First-principles data

wurtzite GaN (P63mc), Li on Ga's site next to interstitial Be, charge +1, spin 1/2, about Cs symmetry, nucleus: Ga with 4 N at 1.94 to 1.95 Å, 4.73 Å from the atom with the most spin, mean of 2 alike | HSE06 | e²qQ/h for ⁶⁹Ga -3.39 MHz | asymmetry of the EFG tensor 0.80 | net unpaired spin inside the atomic Voronoi polyhedron 0.002 electrons | local p-channel spin population (PAW-sphere projection) 0.002 electrons | d-projected spin magnetization within the atom's PAW sphere 0.001 electrons
β-gallium(III) oxide, N–Zn complex (N$_{\mathrm{O}}$–Zn$_{\mathrm{Ga}}$), charge +2, spin 1, on the Ga site with 4 O at a mean 1.84 Å and the O site with 3 Ga at a mean 1.91 Å, about C1 symmetry, nucleus: Ga with 5 O at 1.89 to 2.05 Å, 3.05 Å from the atom with the most spin | PBEsol on HSE06 geometries (remark: the ground state is unsure) | e²qQ/h for ⁶⁹Ga 26.6 MHz | net unpaired spin inside the atomic Voronoi polyhedron 0.011 electrons
alpha-Al2O3 (R-3c), Ga on Al's site next to Mg on Al's site, charge 0, spin 1/2, about C1 symmetry, nucleus: Ga with 5 O at 1.84 to 2.08 Å, part of the defect, 2.33 Å from the atom with the most spin | PBEsol on HSE06 geometries | e²qQ/h for ⁶⁹Ga 23.2 MHz | net unpaired spin inside the atomic Voronoi polyhedron 0.002 electrons